We ran LDA on VBr2 (space group P-3m1, #164) (at the lattice parameters of VI2) and found that its magnetic moment is 1.00 μB/atom.
We ran PBE on La2NiTiO6 (space group Fm-3m, #225) (remark: not the ground state) and found that its magnetic moment is 0.20 μB/atom.
When Cu3GeO4 (space group Cm) is calculated with PBE, the magnetic moment is 0.14 μB/atom.
We ran revPBE on PdNi6 (space group Immm) (+1.6% biaxial strain in the (010) plane) and found that its magnetic moment is 0.62 μB/atom.
When CdMnSeTe (space group P3m1, #156) (at the lattice parameters of CdZnSeTe) is calculated with PBEsol, the magnetic moment is 1.25 μB/atom.
We ran LDA on K3NaFeCl6 (space group R-3m) and found that its magnetic moment is 0.36 μB/atom.
We ran PBE on 9R-BaMnO3 (space group R-3m, #166) (remark: not the ground state) and found that its magnetic moment is 0.60 μB/atom.
When MoCu2Al (space group F-43m, #216) (at the lattice parameters of NiCu2Al) is calculated with PBE (remark: doubtful), the magnetic moment is 0.22 μB/atom.
When cubic perovskite LaMnO3 is calculated with LAK, the magnetic moment is 0.80 μB/atom.
When CrFeO3 (space group R32) (+1.5% biaxial strain in the (11-20) plane) is calculated with PBE, the magnetic moment is 0.00 μB/atom.
When VReSe4 (space group P-6m2, #187) (at 6 GPa) is calculated with LDA, the magnetic moment is 0.00 μB/atom.
We ran PBE on FeNi2TeO6 (space group R3, #146) (under biaxial strain of -2% in the (0001) plane) (remark: not the ground state; doubtful: the run may have ended in a false, metastable or unconverged electronic or spin state) and found that its magnetic moment is 0.46 μB/atom.